First-principles data

1. y-Y<sub>2</sub>Si<sub>2</sub>O<sub>7</sub>, substitutional tantalum impurity at the yttrium site (TaY), site fraction 1/8: DFT (PBEsol) net spin magnetization integrated over the cell 2 μ_B
2. In<sub>7</sub>P<sub>3</sub>As<sub>4</sub> (space group R3m, #160), neutral indium vacancy defect (VIn) (site 2 of 7), 42-site supercell: r2SCAN meta-GGA (remark: doubtful) net spin magnetization integrated over the cell 0.944 μ_B
3. Al<sub>7</sub>P<sub>4</sub>As<sub>3</sub> (space group P1, #1), neutral interstitial phosphorus (P<sub>i</sub>), 28-site supercell: DFT (PBEsol) (remark: doubtful) net spin magnetization integrated over the cell 0.330 μ_B, maximum site-projected spin moment 0.035 μ_B
4. Co3Al3Si (space group R-3m), Bi substituting for Si, 1 in 4: DFT-LDA (remark: doubtful) net spin magnetization integrated over the cell 0.062 μ_B
5. TiGeO4 (space group Cmmm), neutral H interstitial, 24-atom cell: r2SCAN meta-GGA (remark: doubtful) net spin magnetization integrated over the cell 0.969 μ_B, maximum site-projected spin moment 0.324 μ_B
6. CsNbCl<sub>6</sub> (space group R-3m, #166), substitutional zirconium impurity at the niobium site (ZrNb), site fraction 1/4: DFT (PBEsol) net spin magnetization integrated over the cell 0.996 μ_B, maximum site-projected spin moment 0.099 μ_B
7. MgY<sub>2</sub>O<sub>4</sub> (space group Imma, #74), neutral magnesium vacancy defect (VMg), 28-site supercell: r2SCAN meta-GGA net spin magnetization integrated over the cell 2 μ_B, maximum site-projected spin moment 0.463 μ_B
8. Ir<sub>3</sub>In<sub>7</sub> (space group Im-3m, #229), neutral interstitial indium (In<sub>i</sub>), 40-site supercell: HSEsol (remark: doubtful) net spin magnetization integrated over the cell 1 μ_B
9. K<sub>2</sub>Li<sub>2</sub>PbO<sub>4</sub> (space group C2/m, #12), neutral potassium vacancy defect (VK), 27-site supercell: r2SCAN+rVV10 net spin magnetization integrated over the cell 1 μ_B, maximum site-projected spin moment 0.508 μ_B
10. NaSr<sub>2</sub>RuO<sub>6</sub> (space group P2<sub>1</sub>/c, #14), neutral sodium-on-ruthenium antisite (NaRu), 40-site supercell: OFR2 (remark: doubtful: the moment doesn't fit the electron count, so bands are partly filled on this k-mesh) net spin magnetization integrated over the cell 3.122 μ_B, maximum site-projected spin moment 0.570 μ_B
11. stannite Cu2ZnGeS4 (space group I-42m), Ir substituting for Cu, 1 in 8: r2SCAN meta-GGA (remark: doubtful: the moment doesn't fit the electron count, so bands are partly filled on this k-mesh) net spin magnetization integrated over the cell 1.113 μ_B, maximum site-projected spin moment 0.505 μ_B
12. AlPS<sub>3</sub>Se (space group P1, #1), substitutional cobalt impurity at the aluminum site (CoAl), site fraction 1/6: OFR2 net spin magnetization integrated over the cell 4 μ_B, maximum site-projected spin moment 2.307 μ_B
13. MgCoCuO4 (space group Imma), neutral Co vacancy, 28-atom cell: r2SCAN meta-GGA (remark: doubtful: the moment doesn't fit the electron count, so bands are partly filled on this k-mesh) net spin magnetization integrated over the cell 10.13 μ_B, maximum site-projected spin moment 0.994 μ_B
14. MgO (space group Ibam, #72), substitutional arsenic impurity at the oxygen site (AsO) (site 2 of 3), site fraction 1/24: DFT-LDA net spin magnetization integrated over the cell 1 μ_B, maximum site-projected spin moment 0.272 μ_B
15. NaSrRu<sub>2</sub>O<sub>6</sub> (space group Pmc2<sub>1</sub>, #26), neutral strontium vacancy defect (VSr), 40-site supercell: HSE12 (remark: doubtful) net spin magnetization integrated over the cell 22 μ_B
16. SnS<sub>2</sub> (space group Fd-3m, #227), substitutional iron impurity at the tin site (FeSn), 25% Fe-doped: optB88-vdW+U net spin magnetization integrated over the cell 4 μ_B, maximum site-projected spin moment 3.682 μ_B
17. BeAl2SiN4 (space group I-42m), Cd substituting for Al, 1 in 16: TASK net spin magnetization integrated over the cell 0.995 μ_B, maximum site-projected spin moment 0.127 μ_B
18. MnFe<sub>9</sub>CoPt (space group P4mm, #99), substitutional aluminum impurity at the iron site (AlFe) (site 2 of 6), site fraction 1/18: r2SCAN meta-GGA (remark: doubtful) net spin magnetization integrated over the cell 58.54 μ_B
19. stannite Cu<sub>2</sub>CdSnS<sub>4</sub>, substitutional molybdenum impurity at the tin site (MoSn), site fraction 1/5: mBJ net spin magnetization integrated over the cell 2 μ_B, maximum site-projected spin moment 1.524 μ_B
20. RbK3Cu2As2 (space group Pm), Zn substituting for Cu, 1 in 8: DFT (PBEsol) (remark: doubtful) net spin magnetization integrated over the cell 0.249 μ_B, maximum site-projected spin moment 0.015 μ_B
21. WMoS3Se (space group P-6m2), V substituting for W (site 2 of 2), 1 in 6: PBEsol0 (remark: doubtful) net spin magnetization integrated over the cell 0.500 μ_B, maximum site-projected spin moment 0.457 μ_B
22. TiCoPtAl (space group R3m, #160), substitutional nickel impurity at the platinum site (NiPt), site fraction 1/8: r2SCAN meta-GGA net spin magnetization integrated over the cell 0.000 μ_B, maximum site-projected spin moment 1.694 μ_B
23. Ta2Ru3Si2 (space group R3m), Ni substituting for Ru (site 1 of 3), 1 in 12: DFT (PBEsol) (remark: doubtful: the moment doesn't fit the electron count, so bands are partly filled on this k-mesh) net spin magnetization integrated over the cell 1.432 μ_B, maximum site-projected spin moment 0.335 μ_B
24. ZrRhAs (space group F-43m, #216), neutral interstitial rhodium (Rh<sub>i</sub>), 24-site supercell: WC net spin magnetization integrated over the cell 1 μ_B, maximum site-projected spin moment 0.460 μ_B
25. Sr2InSbO6 (space group P21/c), neutral Sr-on-Sb antisite, 40-atom cell: r2SCAN+D3(BJ)-ATM net spin magnetization integrated over the cell 3 μ_B, maximum site-projected spin moment 0.360 μ_B
26. Li3TaO4 (space group P2/c), neutral Li vacancy (site 1 of 6), 48-atom cell: DFT (PBEsol) net spin magnetization integrated over the cell 0.990 μ_B, maximum site-projected spin moment 0.171 μ_B
27. cinnabar-type HgSe, substitutional niobium impurity at the mercury site (NbHg), site fraction 1/12: r2SCAN+D3(BJ) (remark: doubtful: the moment doesn't fit the electron count, so bands are partly filled on this k-mesh) net spin magnetization integrated over the cell 0.556 μ_B, maximum site-projected spin moment 0.491 μ_B
28. CaMg6ZnO8 (space group P4/mmm), neutral Mg vacancy (site 3 of 3), 32-atom cell: optB88-vdW (remark: doubtful: the moment doesn't fit the electron count, so bands are partly filled on this k-mesh) net spin magnetization integrated over the cell 1.778 μ_B, maximum site-projected spin moment 0.225 μ_B
29. CsFe<sub>2</sub>S<sub>3</sub> (space group C2/m, #12), neutral cesium vacancy defect (VCs), 24-site supercell: r2SCAN meta-GGA (remark: doubtful) net spin magnetization integrated over the cell 0.002 μ_B, maximum site-projected spin moment 2.655 μ_B
30. ordered Mg<sub>0.5</sub>Zn<sub>0.5</sub>Sc<sub>2</sub>O<sub>4</sub> (space group R3m, #160), substitutional indium impurity at the zinc site (InZn), site fraction 1/4: r2SCAN meta-GGA net spin magnetization integrated over the cell 1 μ_B, maximum site-projected spin moment 0.170 μ_B
31. Ag<sub>2</sub>AuVS<sub>4</sub> (space group I-42m, #121), neutral vanadium-on-gold antisite, 32-site supercell: HSE06 hybrid DFT net spin magnetization integrated over the cell 4 μ_B, maximum site-projected spin moment 1.895 μ_B
32. Sc<sub>6</sub>IrO<sub>12</sub> (space group R-3, #148), neutral interstitial iridium (Ir<sub>i</sub>), 38-site supercell: TM net spin magnetization integrated over the cell 1 μ_B, maximum site-projected spin moment 0.674 μ_B